Calculations on the (010) surface of Tl5BiSe4 (C2/m) (8.6 Å film) with GGA-PBEsol yield an electron affinity of 3.65 eV.

Calculations on the (100) KIO$_{2}$F$_{2}$ surface (Pca2$_{1}$) (4.1 Å film) with HSE yield an electron affinity of 2.12 eV.

Calculations on the (100) SrTiN$_{2}$ surface (P4/nmm) (5.8 Å film) with HSE yield an electron affinity of 1.43 eV.

Calculations on the (010) TlCdSb surface (Pnma) (9.9 Å film) with rMS-RPBEl yield an electron affinity of 3.54 eV.

Calculations on the (100) LiCaAs surface (P4/nmm) (10.5 Å film) with DFT-LDA yield an electron affinity of 2.34 eV.

Calculations on the (100) Al$_{6}$PAs$_{5}$ surface (C2) (17.9 Å film) with HISS yield an electron affinity of 4.25 eV.

Calculations on a (110)-oriented slab of K$_{2}$NiO$_{2}$ (about 11 Å thick) with N12-SX yield an electron affinity of 1.39 eV.

With SCAN+rVV10, we obtain for a 2D slab of Ca$_{2}$HgI$_{4}$ (R$\bar{3}$m) (2 layers) an electron affinity of 2.79 eV.

Calculations on the (001) surface of BaMoO4 (P21/m) (7.5 Å film) with HSE yield an electron affinity of 0.98 eV.

Calculations on the (11$\bar{2}$0) ordered In$_{0.25}$Ga$_{0.75}$P$_{0.75}$As$_{0.25}$ surface (R3m) (7.9 Å film) with GGA-PBEsol yield an electron affinity of 4.10 eV.

Calculations on a 2D slab of Zr$_{3}$S$_{2}$Se$_{4}$ with GGA-PBEsol yield an electron affinity of 5.24 eV.

With mTASK, we obtain for the (110) In$_{3}$As$_{2}$Sb surface (Cmc2$_{1}$) (4.3 Å film) an electron affinity of 2.64 eV.

Calculations on the (11$\bar{2}$0) ordered In$_{0.2}$Al$_{0.8}$P$_{0.8}$As$_{0.2}$ surface (R3m) (5.9 Å film) with LAK yield an electron affinity of 4.83 eV.

With HISS, we obtain for the (11$\bar{2}$0) NaBC surface (P6$_{3}$/mmc) (7.0 Å film) an electron affinity of 1.30 eV.

With HSE, we obtain for the (10$\bar{1}$0) Tl$_{2}$ZrF$_{6}$ surface (P$\bar{3}$m1) (10.5 Å film) an electron affinity of 1.71 eV.

With GGA-PBEsol, we obtain for the (110) Zn$_{2}$CdS$_{3}$ surface (Cmc2$_{1}$) (11.7 Å film) an electron affinity of 3.93 eV.